First-principles data

Task: estimate the transition-state theory on optB88-vdW//r²SCAN+rVV10 result for the reaction HfCl4 → HfCl3* + Cl* at a full inhibitor layer of 3-hexyne (bound by hexyne + H* → C6H11*; 2.8 per nm²), less one molecule per cell, on model native oxide of Cu: Cu₂O(100), bridging OH coverage 5.6 per nm² (10 Pa gas pressure, 1.43 nm² cell) (remark: not checked against measurements; from a constrained structure, not a true saddle; with estimated vibrations).
Answer: log10 of the rate constant from the adsorbed state in s⁻¹ at 250 °C 11.1

Q: What does transition-state theory on rev-vdW-DF2//r²SCAN+rVV10 give for the reaction Hf(OtBu)4 → Hf(OtBu)3* + OtBu* (Hf(OtBu)4 = tetrakis(tert-butoxo)hafnium) at a full inhibitor layer of acetic acid (bound by AcOH → C2H3O2* + ½ H2; 7.6 per nm²) on Ru(0001) (clean surface) (10 Pa gas pressure, 1.57 nm² cell) (remark: not checked against measurements; a surface atom is drawn up, over an unknown barrier; from a constrained structure, not a true saddle; the inhibitors move aside, over an unknown barrier; with estimated vibrations)?
A: The log10 of the rate constant from the adsorbed state in s⁻¹ at 250 °C is -62.0.